DFT results

formula & symmetry & functional & result \\
\hline
OsHCl6 & P-1 & r2SCAN+rVV10 & electron effective mass at 4° from the c axis 2.6 m_e; electron effective mass m$_{e}$* (8° off the b-axis) 7.0 m_e; m$_{e}$* at 6° from the (100) plane normal 17 m_e \\
tetragonal ZrNb$_{2}$ & I4/mmm & DFT (r2SCAN) & principal EFG component V$_{zz}$ at the Zr site -7.11 ×10²¹ V/m²; asymmetry parameter η of the Zr EFG tensor 0.00; abs(C$_{Q}$) for Zr 30.3 MHz; highest Zr NQR frequency 9.08 MHz; principal EFG component V$_{zz}$ at the Nb site 5.04 ×10²¹ V/m²; asymmetry parameter η of the Nb EFG tensor 0.00 \\
LaCu2In2 & I4/mmm & DFT (r2SCAN) & N(E$_{F}$) 0.53 per eV per atom \\
V3C2 & R-3c & DFT (r2SCAN) & plasma frequency ω$_{p}$ 3.65 eV; root-mean-square Fermi velocity 2.67 ×10⁵ m/s; ρ$_{0λ}$ product 10.6 ×10⁻¹⁶ Ω m²; lowest free-carrier plasma energy 2.85 eV; Drude plasma energy (maximum over directions) 4.87 eV; best-axis ρλ 6.25 ×10⁻¹⁶ Ω m² \\
triclinic Al$_{2}$P$_{4}$S$_{13}$ & P$\bar{1}$ & hybrid DFT (HSE06) & calculated direct band gap 3.42 eV; bandgap calculated with spin–orbit coupling (SOC) 3.40 eV \\
rhombohedral PdGe$_{2}$Te$_{4}$ & R$\bar{3}$m & r2SCAN+rVV10 & abs(C$_{Q}$) for Ge 11.7 MHz; highest Ge NQR frequency 1.96 MHz \\
ZrTi6Mo2 & P-3m1 & DFT (r2SCAN) & lightness in the CIE L*a*b* color space 78; a* 2; CIE b* 2; chroma in the CIE L*a*b* colour space 2 \\
orthorhombic Sr$_{3}$MgIn & Cmcm & DFT (r2SCAN) & PDOS(E$_{F}$) of strontium 4d orbitals per eV per atom of Sr 0.60; PDOS(E$_{F}$) of indium 5s orbitals per eV per atom of In 0.017; PDOS(E$_{F}$) of indium 5p orbitals per eV per atom of In 0.89 \\
SO2 & Aea2 & r2SCAN+rVV10 & per-atom electron population of the occupied S(3p) states 2.2; barycentre of the filled part of the S 3p band referenced to the valence band edge E$_{v}$ -4.87 eV; per-atom electron population of the occupied O(2p) states 4.7; barycentre of the filled part of the O 2p band referenced to the valence band edge E$_{v}$ -3.12 eV \\
orthorhombic Sr$_{3}$Ga$_{2}$SnSi & Imm2 & DFT (r2SCAN) & shear modulus 32.0 GPa; elastic modulus (E) 77.1 GPa; transverse contraction ratio 0.20; density 4.50 g/cm^3; bulk modulus −V(∂P/∂V) 43.1 GPa; universal elastic anisotropy index 0.15 \\
Y2Pt3Zn & Fmmm & DFT (r2SCAN) & (ρλ)_max (worst transport axis) 21.3 ×10⁻¹⁶ Ω m² \\
B2S3 & R-3c & r2SCAN+rVV10 & CBM effective mass 0.40 m_e \\
tetragonal NaLiCu$_{2}$Cl$_{4}$ & I$\bar{4}$2m & DFT (r2SCAN) & r2SCAN band gap before spin-orbit correction 2.06 eV \\
hexagonal CaMgAu$_{4}$ & P6/mmm & DFT (r2SCAN) & reflectance trough wavelength 410 nm; reflectivity at the dip 36 % \\
triclinic Hg$_{2}$Mo$_{2}$O$_{7}$ & P$\bar{1}$ & DFT (r2SCAN) & average atomic basin volume of mercury from Bader analysis 24.8 Å3; average atomic basin volume of molybdenum from Bader analysis 9.1 Å3; average atomic basin volume of oxygen from Bader analysis 14.0 Å3 \\
Ta2NbV & P4/mmm & DFT (r2SCAN) & imaginary part of the interband dielectric function at 0.5 eV 95; imaginary part of the interband dielectric function at 0.75 eV 97; imaginary part of the interband dielectric function at 1 eV 45; imaginary part of the interband dielectric function at 1.25 eV 26; imaginary part of the interband dielectric function at 1.5 eV 19; imaginary part of the interband dielectric function at 2 eV 17 \\